Simulation summary

Formula	Symmetry	Case	Functional	Result
SnSi2	#12	under uniaxial strain of +1% in the [001] direction	GFN1-xTB (tight binding)	strain energy 0.582 meV atom⁻¹; axial stress under uniaxial loading (tensile positive) 0.599 GPa
Ge5SiP6	#8	+2.4% axial strain along [100] at fixed cross-section	PBE+D3(BJ)	strain energy 1.872 meV atom⁻¹; axial stress under uniaxial loading (tensile positive) 1.303 GPa
TiMo2C3	#187	biaxially strained by +1.5% in the (0001) plane	SevenNet-l3i5 (machine-learned potential)	strain energy 9.311 meV atom⁻¹; mean in-plane stress σ_∥ (positive = tensile) 9.317 GPa
SrZrCo4Ge4	#12	biaxially strained by +1.5% in the (010) plane	SevenNet-l3i5 (machine-learned potential)	strain energy 3.642 meV atom⁻¹; mean in-plane stress σ_∥ (positive = tensile) 2.394 GPa
BiInO3	#62	+3% biaxial strain in (001), no Poisson relaxation	DFT (PBE)	strain energy 20.20 meV atom⁻¹; mean in-plane stress σ_∥ (positive = tensile) 7.328 GPa
CsMgF3	#221	+3% axial strain along [111] at fixed cross-section	MACE-MPA-0 (machine-learned potential)	strain energy 4.789 meV atom⁻¹; axial stress under uniaxial loading (tensile positive) 3.269 GPa
Sc7AlN8	#12	under uniaxial strain of +1% in the [010] direction	MACE-MPA-0 (machine-learned potential)	strain energy 1.266 meV atom⁻¹; axial stress under uniaxial loading (tensile positive) 3.627 GPa
Co2Ni2SiGe3	#6	biaxially strained by +0.8% in the (001) plane	SevenNet-l3i5 (machine-learned potential)	strain energy 0.860 meV atom⁻¹; mean in-plane stress σ_∥ (positive = tensile) 1.284 GPa
BaSrCuO3	#44	biaxially strained by +1% in the (001) plane	SevenNet-0+D3(BJ) (machine-learned potential)	strain energy 1.564 meV atom⁻¹; mean in-plane stress σ_∥ (positive = tensile) 1.529 GPa
GaAl3As4	P-3m1	-3.6% biaxial strain in the (11-20) plane	PET-MAD-S 1.6 (machine-learned potential)	strain energy 20.57 meV atom⁻¹; mean in-plane stress σ_∥ (positive = tensile) -5.126 GPa
hexagonal-diamond Ge	P63/mmc	+2.4% uniaxial strain along [11-20]	AM05	strain energy 4.562 meV atom⁻¹; axial stress under uniaxial loading (tensile positive) 2.641 GPa
GaIn5N6	#156	under uniaxial strain of -1.2% in the [0001] direction	SevenNet-0 (machine-learned potential)	strain energy 1.144 meV atom⁻¹; axial stress under uniaxial loading (tensile positive) -1.960 GPa